Computed values

| compound | symmetry | system | theory | remark | result |
|---|---|---|---|---|---|
| Y2MnSnO6 | R3 | - | r2SCAN+U | without LO-TO splitting | maximum zone-center phonon frequency (no LO-TO splitting) 611 cm-1 |
| Ca<sub>2</sub>Bi<sub>2</sub>O<sub>5</sub> | #2 | n-type conduction | r2SCAN+SOC | - | Seebeck coefficient at 600 K and a carrier concentration of 1e+18 cm⁻³ -669 μV/K; Seebeck coefficient at 600 K and a carrier concentration of 1e+19 cm⁻³ -470 μV/K; Seebeck coefficient at 600 K and a carrier concentration of 1e+20 cm⁻³ -270 μV/K; Seebeck coefficient at 600 K and a carrier concentration of 1e+21 cm⁻³ -57 μV/K |
| In<sub>2</sub>TeS<sub>4</sub> | #87 | - | r2SCAN+rVV10 | - | average self-force constant of In 154 N/m; average self-force constant of Te 89 N/m; average self-force constant of S 117 N/m |
| SrHfGe<sub>2</sub>O<sub>7</sub> | #5 | - | r2SCAN | - | electronic dielectric constant 3.37; ionic contribution to the dielectric constant 8.77; refraction index 1.84; birefringence δ 0.045; sub-bandgap reflectance 0.087; high-frequency polarizability α<sub>∞</sub> 16.0 Å³ per formula unit |
| Ba<sub>3</sub>LaYS<sub>6</sub> | #167 | - | r2SCAN+rVV10 | - | Ba root mean square displacement (1D RMSD) at 0 K 0.040 angstrom; La root mean square displacement (1D RMSD) at 0 K 0.036 angstrom; Y root mean square displacement (1D RMSD) at 0 K 0.038 angstrom; S root mean square displacement (1D RMSD) at 0 K 0.055 angstrom |
| PbSnTe<sub>2</sub> | #160 | n-type conduction | HSE06+SOC | - | Seebeck coefficient at 900 K and a carrier concentration of 1e+18 cm⁻³ -56 μV/K; Seebeck coefficient at 900 K and a carrier concentration of 1e+19 cm⁻³ -96 μV/K; Seebeck coefficient at 900 K and a carrier concentration of 1e+20 cm⁻³ -195 μV/K; Seebeck coefficient at 900 K and a carrier concentration of 1e+21 cm⁻³ -82 μV/K |
| bismuth triiodide (BiI<sub>3</sub>) | #162 | - | r2SCAN+rVV10 | - | Bi root mean square displacement (1D RMSD) at 0 K 0.042 angstrom; I root mean square displacement (1D RMSD) at 0 K 0.050 angstrom |
| lithium triniobate (LiNb<sub>3</sub>O<sub>8</sub>) | #14 | mobile holes (h⁺) | HSE06+SOC | - | Seebeck coefficient at 600 K and a carrier concentration of 1e+18 cm⁻³ 765 μV/K; Seebeck coefficient at 600 K and a carrier concentration of 1e+19 cm⁻³ 566 μV/K; Seebeck coefficient at 600 K and a carrier concentration of 1e+20 cm⁻³ 369 μV/K; Seebeck coefficient at 600 K and a carrier concentration of 1e+21 cm⁻³ 177 μV/K |